Calculated properties

When Cd₄Hg₂S₂SeTe₃ (Cm) is calculated with DFT-r2SCAN, the volume is 31 Å³ per atom. We ran AM05 on BiCs₂PZn₂ (P6̄m2) (remark: doubtful: it includes the strain energy of another functional's geometry) and found that its energy of formation is -0.2 eV per atom. When Ta6Ni7 (R-3m) is calculated with EAM (force field), the lowest optical phonon at the zone centre (negative if imaginary) is 51.72 cm⁻¹. When NaBaCdSb (F-43m) is calculated with DFT-HSE06, the calculated smallest direct gap is 0.873 eV, the shear modulus (Hill average) is 10.15 GPa, the Young's modulus (Hill average) is 26.83 GPa, the elastic constant C11 is 43.21 GPa, the elastic constant C12 is 15.95 GPa and the elastic constant C44 is 8.33 GPa. When Al₄CdSb₄Se (R3m) (-2.4% axial strain in the [112̄0] direction) is calculated with TASK, the mean electron mass is 0.21 electron masses. When MgNi₄Sb₂ (R3̄m) is calculated with DFT-r2SCAN, the density of states within about 0.2 eV of the Fermi level is 0.598 states/eV per atom. When CoCr (P6̄m2) is calculated with MEAM (force field), the energy relative to the P4/mmm structure is -46.50 meV/atom. When SrPbO3 (Pm-3m) is calculated with DFT-HSE06, the lowest optical phonon at the zone centre (negative if imaginary) is -92.24 cm⁻¹. When As₂MgO₆ (P3̄1m) is calculated with DFT-PBEsol, the energy of formation is -1.7 eV per atom. We ran DFT-PBEsol on Ge₂Ni (I4/mmm) and found that its density of states within about 0.2 eV of the Fermi level is 0.574 states/eV per atom, its mean Fermi velocity is 5.577 10⁵ m/s and its energy relative to the C2/m structure is 266.7 meV/atom. When C₅Sn₄ (C2/m) (fixed Sn₄N₅ cell) is calculated with DFT-r2SCAN, the density of states within about 0.2 eV of the Fermi level is 0.528 states/eV per atom. We ran r2SCAN+D3(BJ) on tetradymite-type Bi₂SeTe₂ (R3̄m) (+1.5% axial strain in the [11̄00] direction) and found that its calculated smallest direct gap is 0.472 eV. Measurements on unstrained Bi2SeTe2 (R-3m) find a band gap of 0.3 eV. When Bi₂Li₃Lu (P3̄m1) is calculated with SevenNet-0 (machine-learned potential), the energy of formation is -0.6 eV per atom. When CuW8 (I4/mmm) is calculated with MACE-MPA-0 (machine-learned potential), the elastic constant C44 is 106.9 GPa, the Poisson's ratio (Hill average) is 0.357, the longitudinal speed of sound in a polycrystal is 4.743 km/s, the transverse speed of sound in a polycrystal is 2.239 km/s and the elastic Debye temperature is 299.7 K. We ran DFT-PBEsol on ErPt₄Si₃Sr₂ (P4̄m2) ((001) plane strained biaxially by -2%) and found that its lattice constant a is 4.212 Å, its lattice constant c is 10.83 Å, its density is 10.43 g/cm³, its mean distance to the nearest neighbour is 2.635 Å, its shortest distance from Si to its first shell of neighbours is 2.400 Å and its longest distance from Si to its first shell of neighbours is 2.978 Å. When Sc4MoIr3 (I4/mmm) is calculated with rev-vdW-DF2 (remark: doubtful), the spin polarisation near the Fermi level is -15.72 % and the largest spin moment on one atom is 0.449 μB. We ran rMGGAC on AlGa₃SSe₃ (P3m1) and found that its median energy of the optical transitions is 6.161 eV. When CoLi₄N₂ (Immm) is calculated with DFT-HSE06 (remark: without LO-TO splitting), the top optical phonon is 773 cm⁻¹. When Ag₄Ca₂Ga₃Mg (P4̄m2) is calculated with DFT-r2SCAN, the density of states within about 0.2 eV of the Fermi level is 0.445 states/eV per atom. When NOSb (I2₁2₁2₁) is calculated with DFT-HSE06, the calculated smallest direct gap is 2.957 eV, the shear modulus (Hill average) is 13.67 GPa, the Young's modulus (Hill average) is 34.70 GPa, the Poisson's ratio (Hill average) is 0.269, the longitudinal speed of sound in a polycrystal is 3.253 km/s and the transverse speed of sound in a polycrystal is 1.829 km/s. We ran MACE-MPA-0 (machine-learned potential) on IrZr₃ (Pm3̄n) and found that its energy of formation is -0.4 eV per atom. We ran PET-OMat-S (machine-learned potential) on As₂PdSc (P4/nmm) (remark: without LO-TO splitting) and found that its top optical phonon is 199 cm⁻¹. We ran HISS on AgCuRh₄ (Amm2) and found that its volume is 14 Å³ per atom. We ran DFT-r2SCAN on β-SeSn ((001) plane strained biaxially by -1.5%) (remark: doubtful: the gap is so narrow that the bands may be inverted) and found that its mean electron mass is 0.18 electron masses. We ran vdW-DF on CuF₄Na₂ (P2₁/c) and found that its net moment is 0.1 μB per atom. We ran DFT-HSE06 on thortveitite-type O₇V₂Zn₂ and found that its calculated smallest direct gap is 3.687 eV. When GeN₄O₂SnTi₈ (Imm2) (biaxially strained by -3.6% in the (001) plane, cell otherwise fixed) is calculated with DFT-r2SCAN, the calculated band gap is 0.0 eV. We ran SG4 on As₃GeHf₂ (P4̄m2) and found that its calculated band gap is 0.0 eV. We ran WC on HfTiZr2O2 (P1) (at 6 GPa) and found that its density of states within about 0.4 eV of the Fermi level is 0.381 states/eV per atom. When C11H17NO3 (P1) (-1.5% uniaxial strain along [001]) is calculated with rVV10 (remark: doubtful), the mean electron mass is 4.96 electron masses. We ran DFT-r2SCAN on Co₅Ni₃ (Cmmm) and found that its volume is 11 Å³ per atom. We ran SG4 on B₃N₄Sc (P4̄3m) and found that its Poisson's ratio (Hill average) is 0.387, its longitudinal speed of sound in a polycrystal is 10.06 km/s, its transverse speed of sound in a polycrystal is 4.321 km/s and its elastic Debye temperature is 736.5 K.